Calculated properties

CdZnLi4Ge2S8 (Amm2, no. 38) was studied in BLYP+D3 (remark: doubtful: it includes the strain energy of another functional's geometry), where its ΔE_mix vs. I-42m Li2CdGeS4 and I-42m Li2ZnGeS4 equals 4.781 meV per atom.